Calculated properties

r2SCAN+rVV10 predicts that polar orthorhombic (Pca21) HfO2 with Si on 9.38% of the cation sites (stress-free, one quasi-random Hf29Si3O64 cell) (remark: the polar phase is strongly distorted; the cell is held, and may deform if free) has a mean Born effective charge of Si of 4.37 e, a mean Born effective charge of Hf of 5.18 e and a mean Born effective charge of O of -2.55 e.
r2SCAN+rVV10 gives Pca2₁ HfO2 with 6.25% Si on the cation sites ((111) film at -2% biaxial strain, one quasi-random Hf30Si2O64 cell) a mean Born effective charge of Si of 4.35 e, a mean Born effective charge of Hf of 5.18 e and a mean Born effective charge of O of -2.56 e.
r2SCAN+rVV10 predicts that silicon-doped Hf0.5Zr0.5O2, monoclinic P21/c polymorph, 6.25% cation-site doping (stress-free, one quasi-random Hf15Zr15Si2O64 cell) has a mean Born effective charge of Si of 4.08 e, a mean Born effective charge of Hf of 5.14 e, a mean Born effective charge of Zr of 5.23 e and a mean Born effective charge of O of -2.56 e.
r2SCAN+rVV10 gives Pca2₁ Hf0.5Zr0.5O2 with 6.25% Si on the cation sites ((001) film at -2% biaxial strain, one quasi-random Hf15Zr15Si2O64 cell) a mean Born effective charge of Si of 4.20 e, a mean Born effective charge of Hf of 5.23 e, a mean Born effective charge of Zr of 5.30 e and a mean Born effective charge of O of -2.60 e.
r2SCAN+rVV10 predicts that tetragonal (P42/nmc) ZrO2 with Si on 12.5% of the cation sites, with the dopants filling adjacent cation planes in turn, normal to the polar phase's c axis (stress-free, Zr28Si4O64 cell) (remark: the tetragonal cell is distorted, and is tetragonal only on average) has a mean Born effective charge of Si of 3.96 e, a mean Born effective charge of Zr of 5.36 e and a mean Born effective charge of O of -2.59 e.
r2SCAN+rVV10 predicts that monoclinic (P21/c) ZrO2 with Si on 6.25% of the cation sites, the dopants successively filling adjacent cation planes perpendicular to the polar phase's b axis (stress-free, Zr30Si2O64 cell) (remark: the monoclinic phase is strongly distorted) has a mean Born effective charge of Si of 4.27 e, a mean Born effective charge of Zr of 5.26 e and a mean Born effective charge of O of -2.60 e.
r2SCAN+rVV10 gives m-HfO2 (P21/c) with 12.5 cat.% Si clustered on adjacent cation sites (stress-free, Hf28Si4O64 cell) (remark: the monoclinic phase is strongly distorted) a mean Born effective charge of Si of 4.17 e, a mean Born effective charge of Hf of 5.09 e and a mean Born effective charge of O of -2.49 e.
r2SCAN+rVV10 gives tetragonal (P42/nmc) HfO2 with Si on 3.12% of the cation sites and uncompensated vacancies on 1.56% of the O sites (stress-free, one quasi-random Hf31SiO63 cell) (remark: the cell is held, and may deform if free) a mean Born effective charge of Si of 3.76 e, a mean Born effective charge of Hf of 5.20 e and a mean Born effective charge of O of -2.62 e.
r2SCAN+rVV10 gives tetragonal (P42/nmc) HfO2 with Si on 3.12% of the cation sites and Sn on 3.12% of the cation sites (stress-free, one quasi-random Hf30SiSnO64 cell) (remark: the tetragonal cell is distorted, and is tetragonal only on average) a mean Born effective charge of Si of 3.83 e, a mean Born effective charge of Hf of 5.21 e, a mean Born effective charge of Sn of 4.34 e and a mean Born effective charge of O of -2.57 e.
r2SCAN+rVV10 predicts that monoclinic (P21/c) HfO2 with Si on 3.12% of the cation sites (stress-free, one quasi-random Hf31SiO64 cell) has a mean Born effective charge of Si of 4.33 e, a mean Born effective charge of Hf of 5.12 e and a mean Born effective charge of O of -2.55 e.
r2SCAN+rVV10 gives Si-doped polar orthorhombic (Pca2_1) HfO2 with Si on 6.25% of the cation sites and uncompensated vacancies on 1.56% of the O sites (stress-free, one quasi-random Hf30Si2O63 cell) a mean Born effective charge of Si of 4.37 e, a mean Born effective charge of Hf of 5.12 e and a mean Born effective charge of O of -2.58 e.
r2SCAN+rVV10 predicts that Si-doped polar orthorhombic (Pca2_1) Hf0.5Zr0.5O2 with Si on 6.25% of the cation sites and uncompensated vacancies on 1.56% of the O sites (stress-free, one quasi-random Hf15Zr15Si2O63 cell) has a mean Born effective charge of Si of 3.58 e, a mean Born effective charge of Hf of 5.26 e, a mean Born effective charge of Zr of 5.25 e and a mean Born effective charge of O of -2.62 e.
r2SCAN+rVV10 predicts that Si-doped t-ZrO2 (P42/nmc) with 3.12% cation substitution and 3.12% of O sites vacant, the vacancies left uncompensated (stress-free, one quasi-random Zr31SiO62 cell) has a mean Born effective charge of Si of 3.70 e, a mean Born effective charge of Zr of 5.34 e and a mean Born effective charge of O of -2.73 e.
r2SCAN+rVV10 gives Si-doped monoclinic HfO2 (P21/c) with 3.12% of cation sites doped and uncompensated O vacancies on 3.12% of O sites (stress-free, one quasi-random Hf31SiO62 cell) a mean Born effective charge of Si of 1.92 e, a mean Born effective charge of Hf of 5.17 e and a mean Born effective charge of O of -2.61 e.